Computed values

| formula | symmetry | case | method | remark | result |
|---|---|---|---|---|---|
| BAl2As2Sb | P3m1 | - | GGA-PBEsol | - | formation enthalpy 0.12 eV per atom |
| wadsleyite (Mg₂SiO₄) | Imma | -0.5% uniaxial strain along [001] | GGA-PBEsol | - | average electron effective mass 0.39 mₑ |
| Si5P6O25 | R-3 | +3.6% biaxial strain in the (0001) plane, other dimensions held | GGA-PBE | doubtful | strain energy 16.48 meV atom⁻¹ |
| Mg6AlSn | P-6m2 | +0.75% biaxial strain in the (11-20) plane | GGA-PBE | - | lattice parameter a 6.293 Å; unit-cell parameter c 5.194 Å; ρ_calc 2.735 g/cm³; mean nearest-neighbour distance 3.092 Å; shortest Mg nearest-neighbour distance 3.062 Å; maximum distance from Mg to its first-shell neighbors 3.210 Å |
| InSc₃SeTe₅ | - | free-standing 2D crystal | GGA-PBEsol | doubtful | WF 4.75 eV |
| GeSSe | - | free-standing 2D crystal | GGA-PBE | doubtful | E_vac − E_CBM 5.55 eV |
| Cr₂S₂Se | - | free-standing 2D crystal | GGA-PBEsol | - | WF 5.18 eV |
| Si₂AsP | - | free-standing 2D crystal | HSE06 | - | theoretical lowest direct bandgap 2.542 eV |
| tetragonal Ba₂VRuO₆ | P4/mmm | +3.6% shear strain between [100] and [001] | GGA-PBE | doubtful | net spin moment 0.15 μB/atom |
| monoclinic Ge₃Si₃N₈ | Pm | -2% biaxial strain in the (001) plane | GGA-PBE | - | volume 11.5 Å³ per atom |
| cubic LiCdPdSn | F4̄3m | - | LDA | - | theoretical energy gap 0.00 eV |
| orthorhombic Ga₄P₂AsSb | Amm2 | +3% uniaxial strain along [100], other dimensions held | SevenNet-0 (machine-learned potential) | - | strain energy 6.083 meV atom⁻¹; uniaxial tensile stress (negative in compression) 2.700 GPa |
| Li8HfO6 | R-3 | +1.2% biaxial strain in the (0001) plane | HSE06@PBE | - | theoretical lowest direct bandgap 7.252 eV |
| tetragonal Ti₆InAlC₂ | P4/mmm | - | GGA-PBEsol | - | elastic stiffness c33 337.8 GPa; elastic stiffness c44 91.70 GPa |
| trigonal GaAlBN₃ | P3m1 | at 8 GPa | PET-MAD-S 1.6 (machine-learned potential) | - | volume 8.9 Å³ per atom |
| MoSSe | P63mc | +2.25% biaxial strain in the (0001) plane, other dimensions held | GFN1-xTB (tight binding) | doubtful: it relaxed to a cell whose proportions differ from the given one's by over 8% | strain energy 9.944 meV atom⁻¹; mean biaxial stress (tension positive) 3.581 GPa |